DFT results

PBEsol gives TaTiCN [Pmm2] an incompressibility of 275 GPa.
PBEsol predicts that Bi1 O7 Y3 [Cmcm, No. 63] has an incompressibility of 155 GPa.
PET-OMat-S (machine-learned potential) predicts that Ca1 In2 Pt4 Y1 [P-6m2, No. 187] has an incompressibility of 95 GPa.
SevenNet-0 (machine-learned potential) predicts that ordered Sr1.5Ca0.5Li [P4/mmm, No. 123] has an incompressibility of 11 GPa.
PBEsol gives Pd1 Sn1 Zr1 [P63mc, No. 186] an incompressibility of 125 GPa.
SevenNet-0 (machine-learned potential) predicts that Al4 B1 In1 P6 [P3m1, No. 156] has an incompressibility of 80 GPa.
PBEsol gives Al1 B6 Mg2 [R-3m, No. 166] an incompressibility of 168 GPa.
PET-OMAD-S (machine-learned potential) gives As4 Ca3 Cd2 Cu2 [P-3m1, No. 164] an incompressibility of 60 GPa.